Simulation summary

Cd1 Hf3 Mg2 N6 (No. 157)
functional: HSE
density: 8.438 g/cm³
mean distance to the nearest neighbour: 2.095 Å
lattice constant a: 5.672 Å
lattice constant c: 5.514 Å
mean distance from Mg to its 4 nearest neighbours: 2.123 Å
mean distance from Cd to its 4 nearest neighbours: 2.260 Å

Ag2 Na1 P1 S4 (No. 121)
functional: GGA-PBEsol
density: 3.807 g/cm³
mean distance to the nearest neighbour: 2.267 Å
lattice constant a: 6.077 Å
lattice constant c: 9.402 Å
mean distance from Ag to its 4 nearest neighbours: 2.499 Å

F12 Hg2 Mn1 Tc1 (No. 12)
functional: r2SCAN+D3(BJ)
density: 6.191 g/cm³
mean distance to the nearest neighbour: 1.921 Å
lattice constant a: 10.44 Å
lattice constant b: 7.786 Å
lattice constant c: 5.509 Å
β of the conventional cell: 110.5 °

ordered MgTe0.5S0.5 (No. 65)
functional: HSE
density: 2.993 g/cm³
mean distance to the nearest neighbour: 2.536 Å
lattice constant a: 9.873 Å
lattice constant b: 10.83 Å
lattice constant c: 4.324 Å
mean distance from Te to its 4 nearest neighbours: 2.778 Å